Simulation summary

| Formula | Symmetry | System | Method | Remark | Result |
|---|---|---|---|---|---|
| MgO | - | B_Mg–Ga_Mg, charge +2, Cs symmetry, local vibrational mode: the highest of 4 | r2SCAN | its lab check passed, but had no case like this | harmonic wavenumber 1150 cm-1; harmonic wavenumber (¹⁰B in place of ¹¹B at the defect's B) 1192 cm-1 |
| zinc-blende CdTe | F-43m | Cl on Te's site next to In on Cd's site, charge 0, C3v symmetry, local vibrational mode: the only one, 2-fold degenerate | r2SCAN | may lie within the host's longitudinal optical band | harmonic wavenumber 161 cm-1; harmonic wavenumber (64-site cell, one k-point) 161 cm-1; harmonic wavenumber (³⁷Cl in place of ³⁵Cl at the defect's Cl) 160 cm-1 |
| (101)-oriented alpha-cristobalite SiO2 with 4.9 Q3 Si-OH surface sites per nm² | - | band of the torsion of OH bonded to Si (one mode per cell) at the reacting site after the step O-H* + HfI4 → O-HfI3* + HI, 1.6 nm² supercell | PBEsol | such values missed their lab check in r2SCAN+rVV10; the product may have lower forms | harmonic wavenumber 477 cm-1 |
| ferroelectric orthorhombic HfO2 | - | Sc_Hf–Si_Hf, charge -2, C1 symmetry, local vibrational mode: the only one, mainly a stretch of O-Si | r2SCAN | its lab check passed, but had no case like this; may lie within the host's longitudinal optical band | harmonic wavenumber 831 cm-1; harmonic wavenumber (³⁰Si in place of ²⁸Si at the defect's Si) 826 cm-1; harmonic wavenumber (¹⁸O in place of ¹⁶O at an O 1.68 Å from the defect's Si) 803 cm-1 |
| β-Si3N4(0001) with 6.0 NH2 and 6.0 NH per nm² | - | band of the antisymmetric Si-N stretch of NH bonded to two Si (one mode per cell) at the reacting site after the step N-H* + MoCl5 → N-MoCl4* + HCl, 1.5 nm² cell | PBEsol | such values missed their lab check in r2SCAN+rVV10; other bonds also changed, which the equation doesn't show; the product may have lower forms; less sure, as it couples to atoms that were held | harmonic wavenumber 913 cm-1 |
| clean Mo(110) | - | band of the symmetric Mo-C stretch of CH2 bonded to C and three Mo (mixed with the skeletal bend at Mo bonded to C and 10 Mo; one mode per cell) at the reacting site after the step Et* → CH2=CH2* + H* (earlier: Et is adsorbed alone), 1.1 nm² supercell | r²SCAN+rVV10 | such values missed their lab check in r2SCAN+rVV10; the product may have lower forms | harmonic wavenumber 395 cm-1; harmonic wavenumber with D in place of H 373 cm-1 |
| ZrSiO4 | I41/amd | P_Si–Va_Si, charge 0, Cs symmetry, local vibrational mode: the 2nd highest of 2 | PBEsol at r²SCAN's lattice | its lab check passed, but had no case like this; may lie within the host's longitudinal optical band | harmonic wavenumber 1096 cm-1 |
| Ir(111), with a quarter layer of O in fcc hollows (2×2) | - | band of the bend of CH bonded to two C and Ir (the 6th highest in wavenumber of 6 such; 3 modes per cell) at the reacting site after the step RuCp2 → Ru(C5H5)* + C5H5*, 1.0 nm² supercell | PBEsol | such values missed their lab check in r2SCAN+rVV10; the product may have lower forms | harmonic wavenumber (intensity-weighted mean) 836 cm-1 |
| clean Cu(111) | - | band of the symmetric Si-C stretch of CH3 bonded to Si (one mode per cell) at the reacting site after the step SiMe3(NMe2) → SiMe3* + NMe2*, 0.9 nm² supercell | PBEsol | such values missed their lab check in r2SCAN+rVV10; the product may have lower forms | harmonic wavenumber 601 cm-1 |
| InGaZnO4 | P2/m | Al_Ga–Va_Ga, Ga and Zn ordered in rows, charge -3, C1 symmetry, local vibrational mode: the 2nd highest of 2 found about its light atoms, mostly of atoms other than the defect's Al | PBEsol at r²SCAN's lattice | its lab check passed, but had no case like this; may lie within the host's longitudinal optical band | harmonic wavenumber 684 cm-1 |
| ordered Hf0.5Zr0.5O2 | Pc | La_Zr–H_i, polar orthorhombic phase, Hf and Zr in alternate (001) planes, charge -2, C1 symmetry, local vibrational mode: the 3rd highest of 3 | HSE06 at r²SCAN's lattice | - | harmonic wavenumber (96-site cell, one k-point) 1143 cm-1 |
| InP | - | P_In–Se_P, charge +1, C3v symmetry, local vibrational mode: the 2nd highest of 5 | HSE06 at r²SCAN's lattice | may lie within the host's longitudinal optical band | harmonic wavenumber (64-site cell, one k-point) 370 cm-1 |